Zr3Ni4Sb2As2 (I-42m) by DFT (r2SCAN) -> density 7.22 g/cm³, energy above competing phases 49 meV/atom, cohesive energy 4.98 eV/atom
InAlO3 (P6_3/mmc) by DFT (r2SCAN) -> density 5.80 g/cm³, energy above competing phases 32 meV/atom, cohesive energy 5.45 eV/atom
Ni2MnBr6 (P-31m) by r2SCAN+U -> density 4.56 g/cm³, energy above competing phases 8 meV/atom
Y2PtSi2 (P6_3/mmc) by DFT (r2SCAN) -> density 6.72 g/cm³, energy above competing phases 166 meV/atom, cohesive energy 5.62 eV/atom, states at Fermi level 0.42 per eV per atom
FeCrVO7 (Pm) by DFT (PBE) -> density 1.50 g/cm³, cohesive energy 5.42 eV/atom
Tl2SeCl6 (Fm-3m) by r2SCAN+rVV10 -> density 4.97 g/cm³, energy above competing phases -31 meV/atom, cohesive energy 2.58 eV/atom
double perovskite Ca2CrOsO6 by DFT (r2SCAN) -> density 6.25 g/cm³, cohesive energy 5.72 eV/atom
SrPbBr4 (P-1) by r2SCAN+rVV10 -> density 5.17 g/cm³, energy above competing phases 12 meV/atom, cohesive energy 3.56 eV/atom
InCrSe2 (Fd-3m) by DFT (r2SCAN) -> density 6.09 g/cm³, energy above competing phases 111 meV/atom, cohesive energy 3.33 eV/atom, states at Fermi level 0.38 per eV per atom
titanium trichloride (Pmmn), no spin by r2SCAN+rVV10 -> density 2.71 g/cm³, cohesive energy 4.19 eV/atom [experiment: TiCl3 (hexagonal): density = 2.64 g/cm³ (298 K); TiCl3 (phase not stated): cohesive energy = 3.93 eV per atom (heats of formation)]
sodium tetrafluoroaurate (Pcca) by DFT (r2SCAN) -> density 5.73 g/cm³, cohesive energy 3.18 eV/atom [experiment: NaAuF4 (KBrF4 type, I4/mcm): density = 5.88 g/cm³ (powder, X-ray density)]
EuAgIn (Imm2) by DFT (r2SCAN) -> density 7.93 g/cm³, energy above competing phases -1 meV/atom, cohesive energy 2.96 eV/atom, states at Fermi level 0.72 per eV per atom
HfRe2 (Fd-3m) by DFT (r2SCAN) -> density 17.83 g/cm³, cohesive energy 7.54 eV/atom, states at Fermi level 0.945 per eV per atom
Y2PtSi3 (Fmmm) by DFT (r2SCAN) -> density 6.49 g/cm³, energy above competing phases -95 meV/atom, cohesive energy 5.75 eV/atom, states at Fermi level 0.43 per eV per atom
PrRu4Si2 (Cmmm), no spin by DFT (PBE) -> density 7.39 g/cm³, states at Fermi level 1.30 per eV per atom
CaReO3 (R-3c) by DFT (r2SCAN) -> density 7.73 g/cm³, cohesive energy 5.92 eV/atom
LiMnCo4Si2 (I41/amd) by DFT (r2SCAN) -> density 7.04 g/cm³, energy above competing phases 39 meV/atom, cohesive energy 4.48 eV/atom, states at Fermi level 0.52 per eV per atom
NiCoGeO4 (Imma) by DFT (PBE) -> density 5.81 g/cm³, energy above competing phases 117 meV/atom, cohesive energy 4.78 eV/atom
LiAg2F6 (C2/c) by DFT (r2SCAN) -> density 4.79 g/cm³, energy above competing phases 38 meV/atom, cohesive energy 3.06 eV/atom
BaMgSe2 (R-3m) by DFT (r2SCAN) -> density 4.76 g/cm³, energy above competing phases 124 meV/atom, cohesive energy 4.01 eV/atom
Gd6Mg2Zn (I4/mmm) by DFT (PBE) -> density 6.72 g/cm³, energy above competing phases 16 meV/atom, cohesive energy 3.02 eV/atom, states at Fermi level 1.21 per eV per atom
TlF (I213) by DFT (PBE) -> density 9.15 g/cm³, energy above competing phases 125 meV/atom, cohesive energy 3.19 eV/atom [experiment: TlF (Pbcm): density = 8.23 g/cm³ (277 K), cohesive energy = 582 kJ/mol, or 3.02 eV per atom (heats of formation)]
Li3AuO3 (P42/mnm) by DFT (r2SCAN) -> density 5.98 g/cm³, energy above competing phases -22 meV/atom, cohesive energy 3.89 eV/atom [experiment: density = 5.93 g/cm³ (powder, from unit cell)]
MgPb5 (P6_3/mmc) by DFT (r2SCAN) -> density 9.72 g/cm³, energy above competing phases 106 meV/atom, cohesive energy 2.57 eV/atom, states at Fermi level 0.44 per eV per atom